{"formula": "low-cristobalite SiO2(101) carrying 4.9 single (Q³) SiOH groups per 100 Å²", "case": "reaction Sn-O-H* + SiMe3(NMe2) → Sn-O-SiMe3* + HNMe2 (next cycle's ligand exchange; following O-H* + SnCl4 → O-SnCl3* + HCl and then O-SnCl3* + H2O → O-SnCl2(OH)* + HCl and then O-SnCl2(OH)* + H2O → O-SnCl(OH)2* + HCl and then O-SnCl(OH)2* + H2O → O-Sn(OH)3* + HCl; the grafted Sn is bonded to one O and one OH of the surface), simulation box cross-sectional area: 1.63 nm2", "xc": "HSE06-D3(BJ)//r2SCAN+rVV10", "remark": "the reference surface relaxed to a lower form; the saddle covers only a later part of the step; the starting fragment isn't quite the equation's", "theoretical thin-slab band gap including surface states at the transition state [eV]": 5.01}
{"formula": "indium interstitial close to the amorphous Al2O3/amorphous InGa3Zn2O8 interface", "case": "5.7 Å into the amorphous InGa3Zn2O8 from interface 2, bonded to 6 O at charge +3, bonded to 1 In + 3 O at charge +1", "xc": "DFT (r2SCAN)", "remark": "one site in one model; shallow levels aren't counted", "charge state stable throughout the band gap of amorphous InGa3Zn2O8 [e]": 3}
{"formula": "PtSi", "sg": "Pnma", "case": "chlorine displaced off-center from the platinum lattice site", "xc": "RPBE", "remark": "not checked against measurements; the crystal distorts easily, so it may depend on the cell", "formation energy above that of the most favorable Cl site, at the Pt-rich extreme where the formation energy of a native defect falls to zero [eV]": 0.89, "defect formation energy relative to the lowest-energy Cl site, with chemical potentials halfway between their extremes [eV]": 0.31}
{"formula": "gas-phase dissociation AlCl2(NMe2)⁺ → AlCl2 + NMe2⁺ (rearranged)", "xc": "ωB97M-V//ωB97X-D3(BJ)", "remark": "not checked against measurements", "fragmentation energy at 0 K [eV]": 1.39}
{"formula": "β-ZrF4(100) with one additional formula unit of ZrF4", "case": "ligand transfer F* + Zn(C2H5)2 → C2H5* + ZnF(C2H5), which hands C2H5 to the added Zr atom (originally bonded to 6 F), periodic surface cell, 1.54 nm² in area", "xc": "r2SCAN+rVV10", "r(C-Zr) at the TS, bond formed [Å]": 2.29, "r(Zn-F) at the TS, bond formed [Å]": 2.18, "Zn-C separation at the saddle point (bond broken in the reaction) [Å]": 2.55, "ω_imag at the TS, lower bound on its absolute value [cm-1]": 50}
{"formula": "cubic PtAl2 (platinum dialuminide)", "sg": "Fm-3m, cubic", "case": "interstitial O adjacent to an Al vacancy defect", "xc": "LAK + defect scattering theory", "remark": "not checked against measurements; a host atom left its site as it relaxed; spin-orbit coupling would change it; only metastable, as the same atoms are lower as a pair; another form has nearly the same energy", "specific residual resistivity (dilute limit) [μΩ cm per at.%]": 14.2}
{"formula": "amorphous InGaZnO4 (cooled at 3 K/ps)", "case": "Ga atom (bonded to 4 O at 1.82 to 1.86 Å) (the 2nd highest in coupling of 3 such), defect-free, quenched sample 6", "xc": "r2SCAN with semicore states", "remark": "such values missed their lab check; a learned potential made the glass; the sign means little, as η is near 1", "quadrupole interaction constant C_Q of the ⁷¹Ga nucleus [MHz]": 9.3}
{"formula": "rhombohedral Bi2Te3", "sg": "R-3m", "case": "B on Te's site, on the 6c site with 3 Bi + 2 Te neighbours at a mean 3.36 Å", "xc": "r2SCAN+rVV10 with HSE06 band edges", "remark": "spin-orbit coupling matters here, and is left out; this method missed its lab check", "transition level (-/4+) above E_v [eV]": 0.36, "transition level (-/4+) below E_c [eV]": 0.48}
{"formula": "the gas-phase dissociative ionization e⁻ + ScCl2(NiPr2) → ScCl2 + NiPr2⁺ (rearranged) + 2 e⁻", "xc": "PBE0-D3(BJ)//ωB97X-D3(BJ)", "remark": "not checked against measurements", "thermochemical onset at 0 K [eV]": 8.65}
{"formula": "free-standing (100)-oriented film of polar orthorhombic HfO2 (Pmn21, 8 cation layers thick)", "case": "planes indexed using lattice constants 3.4, 5.1, 3.8 Å, after adsorption of 3 H2O on each face of the 39 Å² cell", "xc": "r2SCAN+rVV10", "remark": "not checked against measurements", "energy measured from the monoclinic (P21/c) bulk and a reservoir of free H2O at 0 K [meV per cation]": 95.4, "bulk energy difference ΔE, parent phase minus monoclinic (P21/c) phase [meV per cation]": 109.9}
{"formula": "3-layer stack of WSi2N4 in AbBcBbA CaAbAaC AcCbCcA stacking", "case": "bottom-up stacking notation, uppercase anions", "xc": "rev-vdW-DF2", "remark": "not checked against measurements; this method probably binds layers somewhat too strongly", "interlayer binding energy per interface [meV/Å²]": 24.84}
{"formula": "antiparallel-stacked MgBr2 bilayer (interlayer sliding, AbC AcB → AbC BaC)", "case": "bottom-up stacking notation, uppercase anions", "xc": "optB86b-vdW", "remark": "not checked against measurements; sensitive to the choice of valence shells", "shear domain-wall energy per unit length in the FK model [eV/nm]": 0.411, "γ_DW (tensile, Frenkel-Kontorova) [eV/nm]": 0.670, "tensile DW width (FK model) [nm]": 5.69}
{"formula": "thermal ALD of TiSi2 on Si-terminated C49-TiSi2(021) (axes a < c < b) from Ti(CH3)2Cp2, then SiH2I2", "case": "doses: 10 Pa for 2 s then 100 Pa for 10 s, with 5 s purges", "xc": "a mean-field microkinetic model on r2SCAN+rVV10//rev-vdW-DF2 (worse than guessing on published processes)", "remark": "this model missed its lab check; the model has no sink for the precursor's carbon, so any that stays limits growth; some by-products' volatility is assumed; no growth of TiSi2, with solid SiC favoured; that may be false, as this functional puts deposition too far uphill", "net GPC (Si, 300 °C) [atoms/nm²]": 0.00, "net GPC (Ti, 300 °C) [atoms/nm²]": 0.00}
{"formula": "B occupying a lattice site of Si with additional H near the interface between a film of Si3N4 and its Si(001) substrate", "case": "in the silicon, 9.3 Å away from interface 1", "xc": "HISS", "remark": "one site in one model; not checked against measurements", "energy required to remove the H atom to a free neutral atom at fixed defect charge -1 [eV]": 1.16, "hydrogen binding energy referenced to the free atom for a Fermi level at the silicon valence band edge (positive when bound) [eV]": 2.74, "BE relative to gas-phase atomic H (E_F = (E_C + E_V)/2 of Si, positive = favorable binding) [eV]": 2.04, "binding energy relative to an isolated H atom with the Fermi level at the Si conduction band minimum (positive = bound) [eV]": 1.34}
{"formula": "Si0.5Ge0.5(100)(2×1) surface with one chlorine atom bonded to each end of every dimer", "case": "C atom (in CH3; bonded to 3 H, and to Si of the surface) of reacted AlMe3 (split into C2H6AlCl (with Cl from the slab, on Cl) and CH3 (on Si)), surface coverage 0.82 nm⁻²", "xc": "HSE06 ΔSCF on r2SCAN+rVV10 geometries", "remark": "not checked against measurements; one random arrangement of the alloy; other products may be lower", "C 1s core-level shift (CLS) referenced to C coordinated by 3 H and Al in the free AlMe3 molecule [eV]": -0.25}
{"formula": "NiSi2", "sg": "Fm-3m", "case": "Al migration by the vacancy mechanism, on Si's site, paired with a vacancy of Si", "xc": "PBEsol on r2SCAN geometries", "remark": "not checked against measurements", "vacancy–solute binding energy, positive for attraction [eV]": -0.07}